First-principles data

When tetragonal WNi<sub>8</sub> in I4/mmm is calculated with DFT (r2SCAN), the spin contribution to the total magnetic moment with SOC is 1.61 μB per formula unit. We ran DFT (r2SCAN) on cubic Ba<sub>4</sub>LaSn<sub>3</sub>O<sub>12</sub> in Im-3m and found that its spin contribution to the total magnetic moment with SOC is 1.00 μB per formula unit. When Ba6SbSe4 in Cmcm is calculated with r2SCAN+rVV10, the spin contribution to the total magnetic moment with SOC is 0.95 μB per formula unit. When Pd3Pt7 in C2/m is calculated with DFT (r2SCAN), the spin contribution to the total magnetic moment with SOC is 0.00 μB per formula unit.